Calculated properties

When the gas-phase dissociative ionization e⁻ + SiH2(OEt)2 → SiH(OEt)2⁺ + H + 2 e⁻ is calculated with B2GP-PLYP-D3(BJ)//ωB97X-D3(BJ) (remark: not checked against measurements), the thermodynamic threshold energy at 0 K is 10.04 eV. We ran r2SCAN-D4//ωB97X-D3(BJ) on SiH3O⁻ formation from TaCl4(OSiH3) by gas-phase DEA with loss of neutral TaCl4 (remark: not checked against measurements) and found that its thermodynamic threshold energy at 0 K is 1.58 eV. We ran PBE0-D3(BJ)//ωB97X-D3(BJ) on the gas-phase dissociative ionization e⁻ + TiCl3(NEtMe) → TiCl2(NEtMe) + Cl⁺ + 2 e⁻ (remark: not checked against measurements) and found that its thermodynamic threshold energy at 0 K is 17.08 eV. We ran ωB97M-V//ωB97X-D3(BJ) on the gas-phase dissociative electron attachment e⁻ + TiOI2 → TiOI + I⁻ (remark: not checked against measurements; unsure, as CCSD(T) disagrees) and found that its thermodynamic threshold energy at 0 K is -0.21 eV. We ran r2SCAN-D4//ωB97X-D3(BJ) on the gas-phase dissociative electron attachment e⁻ + Si(nPr)(OMe)3 → Si(OMe)3 + nPr⁻ (remark: not checked against measurements) and found that its thermodynamic threshold energy at 0 K is 3.83 eV. When the gas-phase reaction e + S(O)H2 → S(O)H + H⁺ + 2e is calculated with B2GP-PLYP-D3(BJ)//ωB97X-D3(BJ) (remark: not checked against measurements), the thermodynamic threshold energy at 0 K is 15.90 eV. We ran PBE0-D3(BJ)//ωB97X-D3(BJ) on the gas-phase dissociative ionization e⁻ + SiBr(NMe2) → SiBr⁺ + NMe2 + 2 e⁻ (remark: not checked against measurements) and found that its thermodynamic threshold energy at 0 K is 11.24 eV. We ran ωB97M-V//ωB97X-D3(BJ) on the reaction GeH2FCl(g) + e⁻ → GeH2F⁺(g) + Cl(g) + 2e⁻ (remark: not checked against measurements) and found that its thermodynamic threshold energy at 0 K is 12.39 eV. We ran ωB97M-V//ωB97X-D3(BJ) on the gas-phase dissociative electron attachment e⁻ + MnCp2 → MnCp + Cp⁻ (remark: not checked against measurements; a ground state's spin is unsure) and found that its thermodynamic threshold energy at 0 K is 1.27 eV. We ran ωB97M-V//ωB97X-D3(BJ) on the polar dissociation of an isolated Ir(CO)3(NO) molecule to Ir(CO)3⁻ and NO⁺ by electron impact (remark: not checked against measurements; far from the other functionals) and found that its thermodynamic threshold energy at 0 K is 8.64 eV. When the electron-attachment-induced fragmentation of vapor-phase SnHBr2 into SnHBr⁻ and neutral Br is calculated with ωB97M-V//ωB97X-D3(BJ) (remark: not checked against measurements), the thermodynamic threshold energy at 0 K is 0.39 eV. We ran PBE0-D3(BJ)//ωB97X-D3(BJ) on the gas-phase ion-pair formation e⁻ + Te(iPr)2 → Te(iPr)⁻ + iPr⁺ + e⁻ (remark: not checked against measurements) and found that its thermodynamic threshold energy at 0 K is 7.66 eV. We ran ωB97M-V//ωB97X-D3(BJ) on the gas-phase dissociative electron attachment e⁻ + GaBr3(thf) → GaBr3⁻ + THF (thf: tetrahydrofuran) (remark: not checked against measurements) and found that its thermodynamic threshold energy at 0 K is -0.87 eV. When the gas-phase reaction e + CHFBr2 → CHFBr + Br⁺ + 2e is calculated with B2GP-PLYP-D3(BJ)//ωB97X-D3(BJ) (remark: this method's mean absolute error is over its lab check's limit), the thermodynamic threshold energy at 0 K is 14.36 eV. When the gas-phase dissociative electron attachment e⁻ + Si(nBu)F3 → SiF3 + nBu⁻ is calculated with PBE0-D3(BJ)//ωB97X-D3(BJ) (remark: not checked against measurements), the thermodynamic threshold energy at 0 K is 4.22 eV. When the gas-phase dissociative electron attachment e⁻ + Nb(NMe2)4 → Nb(NMe2)3⁻ + NMe2 is calculated with r2SCAN-D4//ωB97X-D3(BJ) (remark: not checked against measurements; a ground state's spin is unsure), the thermodynamic threshold energy at 0 K is 3.10 eV. We ran CCSD(T)//ωB97X-D3(BJ) on the reaction SiH2(NiPr2)(g) + e⁻ → SiH(NiPr2)⁺(g) + H(g) + 2e⁻ (remark: not checked against measurements) and found that its thermodynamic threshold energy at 0 K is 9.84 eV. We ran ωB97M-V//ωB97X-D3(BJ) on the gas-phase DEA reaction FeCl3 + e⁻ → FeCl2 + Cl⁻ (remark: not checked against measurements; unsure, as CCSD(T) disagrees) and found that its thermodynamic threshold energy at 0 K is -1.44 eV. When the polar dissociation of an isolated Ge(SiH3)4 molecule to Ge(SiH3)3⁻ and SiH3⁺ by electron impact is calculated with ωB97M-V//ωB97X-D3(BJ) (remark: not checked against measurements), the thermodynamic threshold energy at 0 K is 8.40 eV. We ran PBE0-D3(BJ)//ωB97X-D3(BJ) on the gas-phase DEA reaction GeCl(OH)3 + e⁻ → Ge(OH)3 + Cl⁻ (remark: not checked against measurements) and found that its thermodynamic threshold energy at 0 K is 0.53 eV. When the gas-phase dissociative electron attachment e⁻ + Si(nBu)Cl2 → Si(nBu)Cl⁻ + Cl is calculated with ωB97M-V//ωB97X-D3(BJ) (remark: not checked against measurements), the thermodynamic threshold energy at 0 K is 2.50 eV. When formation of C3H5⁻ (allyl anion) and neutral Sr by DEA to gaseous Sr(allyl) is calculated with PBE0-D3(BJ)//ωB97X-D3(BJ) (remark: not checked against measurements), the thermodynamic threshold energy at 0 K is 1.23 eV. We ran ωB97M-V//ωB97X-D3(BJ) on the gas-phase dissociative electron attachment e⁻ + GaMe(OEt) → GaMe + OEt⁻ (remark: not checked against measurements) and found that its thermodynamic threshold energy at 0 K is 0.62 eV. When the gas-phase dissociative electron attachment e⁻ + SF3 → SF2 + F⁻ is calculated with B2GP-PLYP-D3(BJ)//ωB97X-D3(BJ) (remark: not checked against measurements), the thermodynamic threshold energy at 0 K is -0.93 eV.